Calculated properties

When the Al0.4375Ga0.5625Sb/In0.5625Al0.4375As interface grown on InAs(001) is calculated with HSE06 + SOC, the electron barrier from the first layer into the second is -0.734 eV, the hole barrier from the first layer into the second is 0.557 eV, the theoretical first layer's gap is 1.113 eV and the theoretical second layer's gap is 0.936 eV.